First-principles data

formula  symmetry  case  theory  hole effective mass (harmonic mean over directions) [m_e]
Al₃Ga₃AsP₅  Cm  -  r2SCAN+D3(BJ)  0.280
tin dioxide  P6₃mc  freestanding sheet, 2 layers  rev-vdW-DF2  4.974